Calculated properties

formula  symmetry  system  theory  remark  result
monoclinic Sr2ScWS3O3  Cm  -  hybrid DFT (HSE06)  doubtful: a missing or small moment may come from starting with too little spin, or none  density of states within about 0.2 eV of the Fermi level 0.224 states/eV per atom
cubic HfAuSn  F-43m  -  vdW-DF3-opt1  -  density of states within about 0.2 eV of the Fermi level 0.713 states/eV per atom; mean Fermi velocity 4.316 10⁵ m/s
orthorhombic Ta3NbRh4In2  Amm2  (010)-plane biaxial strain: +1.6%, cell clamped out of plane  rev-vdW-DF2  -  density of states within about 0.2 eV of the Fermi level 0.758 states/eV per atom
cubic ordered Ba0.75Ca0.25  Fm-3m  -  MS2  -  density of states within about 0.2 eV of the Fermi level 1.644 states/eV per atom
tetragonal BaNiPF  P4/nmm  biaxially strained by +1.6% in the (001) plane  DFT (r2SCAN)  -  density of states within about 0.2 eV of the Fermi level 0.371 states/eV per atom; energy relative to the unstrained cell 2.255 meV/atom; mean in-plane stress, positive in tension 1.489 GPa
W3Ru  Pm-3n  on the lattice of Ta3Ru  HSE12s  -  density of states within about 0.2 eV of the Fermi level 0.742 states/eV per atom
orthorhombic Ti6Cd2Cu  Fmmm  uniaxial strain ε = +0.75% along [010]  r²SCAN-L  -  density of states within about 0.2 eV of the Fermi level 0.825 states/eV per atom
trigonal Ti3TaIn2  P-3m1  -  optPBE-vdW  -  density of states within about 0.2 eV of the Fermi level 0.784 states/eV per atom